compound & symmetry & case & method & result & experimental value \\
\hline
In3PAsSb & Imm2 & +0.75% biaxial strain in the (100) plane & GGA-PBE & length of lattice vector a 4.409 Å; unit cell dimension b 4.465 Å; cell parameter along the c axis 18.89 Å; crystallographic density D$_x$ 5.109 g/cc; average nearest-neighbor distance 2.688 Å; minimum distance from Sb to its nearest neighbors 2.826 Å & - \\
GeSiCSn & No. 8 & +0.5% uniaxial strain along [001] & GGA-PBE & length of lattice vector a 13.56 Å; unit cell dimension b 3.150 Å; cell parameter along the c axis 7.274 Å; crystallographic density D$_x$ 5.089 g/cc; average nearest-neighbor distance 2.108 Å; minimum distance from Si to its nearest neighbors 1.815 Å & - \\
HfZrTi$_4$N$_6$ (hafnium zirconium titanium nitride) & No. 12 & +1.6% uniaxial strain along [001] & r²SCAN & length of lattice vector a 15.90 Å; unit cell dimension b 3.073 Å; cell parameter along the c axis 5.427 Å; crystallographic density D$_x$ 7.269 g/cc; average nearest-neighbor distance 2.160 Å; minimum distance from Zr to its nearest neighbors 2.245 Å & - \\
InGaAsP & No. 25 & - & GGA-PBE & length of lattice vector a 4.110 Å; unit cell dimension b 4.138 Å; cell parameter along the c axis 5.886 Å; crystallographic density D$_x$ 4.817 g/cc; average nearest-neighbor distance 2.486 Å & - \\
HgZnSe2 & P3m1 & - & GGA-PBE & length of lattice vector a 4.230 Å; cell parameter along the c axis 34.97 Å; crystallographic density D$_x$ 6.494 g/cc; average nearest-neighbor distance 2.565 Å; minimum distance from Hg to its nearest neighbors 2.668 Å; maximum distance from Hg to its first-shell neighbors 2.685 Å & - \\
intermetallic PtNi$_4$Zn$_5$ & No. 12 & -3% uniaxial strain along [100] & GGA-PBEsol & length of lattice vector a 7.428 Å; unit cell dimension b 3.876 Å; cell parameter along the c axis 8.419 Å; crystallographic density D$_x$ 10.47 g/cc; average nearest-neighbor distance 2.467 Å; minimum distance from Ni to its nearest neighbors 2.442 Å & - \\
Y$_4$Bi$_2$NbSbO$_{14}$ & No. 12 & - & GGA-PBE & length of lattice vector a 13.25 Å; unit cell dimension b 7.493 Å; cell parameter along the c axis 7.668 Å; crystallographic density D$_x$ 6.478 g/cc; average nearest-neighbor distance 2.124 Å; β (conventional cell) 125.3 degrees & - \\
TlAlF4 & P4/mmm & - & GGA-PBEsol & length of lattice vector a 3.646 Å; cell parameter along the c axis 6.320 Å; crystallographic density D$_x$ 6.075 g/cc; average nearest-neighbor distance 1.987 Å; minimum distance from Al to its nearest neighbors 1.785 Å; maximum distance from Al to its first-shell neighbors 1.823 Å & a = 3.616, c = 6.366 Å (TlAlF4 type), density 6.09 g/cm³ (tetragonal) \\